Simulation summary

RuTlF6(11-20) [R-3m, #166] (t_film = 7.7 Å) was studied in r²SCAN, where its calculated E_g equals 1.68 eV.

H substituting for N in Zr3GaN [Cmcm] (1 in 6) was studied in HSE06, where its near-Fermi-level density of states (DOS, window half-width ≈ 0.4 eV) equals 0.439 states/eV per atom.

Within HSE06, Hg3ZrS2Cl6 [P21/c] is found to have a calculated widest DOS gap near the Fermi level E_F of 3.987 eV and a calculated energy of the lowest unoccupied state relative to the highest occupied state of 3.987 eV.

MgZnS2(001) [Pnma, #62] (t_film = 13.7 Å) was studied in r²SCAN+D3(BJ)-ATM, where its calculated minimum direct band gap equals 2.870 eV.

LaSnSe(100) [P4/nmm, #129] (t_film = 12.5 Å) was studied in r²SCAN, where its near-Fermi-level density of states (DOS, window half-width ≈ 0.2 eV) equals 0.541 states/eV per atom.

A neutral O-site vacancy (VO) (2-fold site) in CaGa2As2O7 [R32, #155] (periodic cell with 36 atoms) was studied in r²SCAN, where its mean radial shift ⟨Δr⟩ of the defect's first neighbours (negative if inward) equals -0.478 Å and its greatest distance moved by any host atom equals 0.478 Å.

Ta8Au [I4/mmm, #139] was studied in PBEsol, where its near-Fermi-level density of states (DOS, window half-width ≈ 0.2 eV) equals 0.755 states/eV per atom.

A Ti dopant on a Nb site (TiNb) in Ba2FeNbO6 [P4/mmm, #123] (sublattice concentration 1/4) was studied in PBEsol (remark: not the ground state), where its near-Fermi-level density of states (DOS, window half-width ≈ 0.4 eV) equals 0.236 states/eV per atom, its spin polarization near E_F equals -33.21 %, its cell spin magnetic moment equals 14.94 μ_B and its largest atomic spin magnetic moment equals 3.113 μ_B.